gas-phase reaction WOF4(OH2) → WOF4 + H2O | PBE0-D3(BJ) (remark: this method missed its lab check) | BDE_298 65.6 kJ mol⁻¹ | reaction entropy change at 298 K, 1 bar 126 J/(mol K)
the gas-phase reaction GeH2(NH2Me) → GeH2 + MeNH2 | PBE0-D3(BJ) (remark: not checked against measurements) | BDE_298 115.7 kJ mol⁻¹ | reaction entropy change at 298 K, 1 bar 141 J/(mol K)